At the rev-vdW-DF2 level, surface-bound SiCl3OH on (10-11)-oriented hexagonal MoSi2 with silicon termination shows a ΔZPE of adsorption of 0.01 eV, a Bader net charge Q_ads of -0.08 e, a Δφ on adsorption at 1.07 nm² per adsorbate of 0.29 eV and an upper end of the adsorbate's harmonic vibrational spectrum of 3419 cm⁻¹.

According to optB88-vdW//rev-vdW-DF2, SiH2OC(CH3)(CHC(CH3)(O)) adsorbed on Co/Si-terminated CoSi(100) (remark: the same calculation in rev-vdW-DF2 missed its lab check) has an E_f (vs. CH4(g), H2O(g), SiH4(g), H2(g)) of 2.07 eV.